Simulation summary

compound  system  theory  remark  mass-weighted atomic displacement between the relaxed 0 and -1 charge states [amu^½ Å]  max. atomic displacement, 0/-1 [Å]
4H-CSi  Mg substitutional on Si next to a missing Si atom (MgSi–VSi), both defects at cubic (k) sites of the Si sublattice, net magnetic moment 0 μB at q = 0 and 1 μB at q = -1, not the lowest-energy form but a metastable one at q = -1  DFT-HSE06  the same atoms are lower as another defect; the spin is unsure; may be a broken-symmetry spin state  0.89  0.11